## P63/mmc Co(0001) on P63mc GaN(0001)A
r2SCAN+rVV10 with HSE06 band edges results
remark: this method failed a lab check: a barrier's change between two metals on one substrate
n-type Schottky barrier height: 1.42 eV
p-type Schottky barrier height: 1.78 eV

## CsCl-type TiRe(100) on cubic RuGe(100)
r2SCAN+rVV10 results
remark: this method failed a lab check: work of separation
work of separation: 4.60 J/m²

## cubic hafnium oxide (111) (distorted by relaxation) on cubic iridium(111)
r2SCAN+rVV10 results
remark: an idealized interface; this method failed its lab check
inverse interfacial capacitance density in the optical limit: 0.1 m²/F
interface contribution to EOT (frozen ions): 0.0 Å

## In$_{0.5625}$Al$_{0.4375}$As–AlAs$_{0.6875}$Sb$_{0.3125}$ heterointerface, (001) orientation, at the in-plane lattice constant of GaAs$_{0.5}$Sb$_{0.5}$
HSE06 + spin-orbit coupling results
CBO (AlAs$_{0.6875}$Sb$_{0.3125}$ − In$_{0.5625}$Al$_{0.4375}$As): 0.356 eV
VBO (In$_{0.5625}$Al$_{0.4375}$As − AlAs$_{0.6875}$Sb$_{0.3125}$): -0.122 eV
computed band gap of In$_{0.5625}$Al$_{0.4375}$As: 1.295 eV
computed band gap of AlAs$_{0.6875}$Sb$_{0.3125}$: 1.529 eV